YBi$_{3}$O$_{9}$ [P$\bar{3}$1m] was studied in r2SCAN+rVV10, where its density ρ equals 7.49 g/cm3, its energy above the convex hull of competing phases equals 200 meV atom⁻¹ and its E$_{coh}$ equals 4.29 eV/atom.